an O vacancy with added F near the interface of amorphous HfO2 on amorphous In2O3 (2.4 Å into the amorphous In2O3 from interface 1) was studied in HSE (remark: one site in one model; a lower structure may be missing; not checked against measurements), where its binding energy versus interstitial F 5.8 Å into amorphous In$_{2}$O$_{3}$, positive if bound, p-type limit with E$_{F}$ at the a-In$_{2}$O$_{3}$ VBM equals -1.44 eV, its binding energy (positive if bound) relative to interstitial F 5.8 Å into the amorphous In$_{2}$O$_{3}$, Fermi level at mid-gap of amorphous In$_{2}$O$_{3}$ equals 0.59 eV and its binding energy (positive if bound) relative to interstitial F 5.8 Å into the amorphous In$_{2}$O$_{3}$, Fermi level at the CBM of amorphous In$_{2}$O$_{3}$ equals 1.21 eV.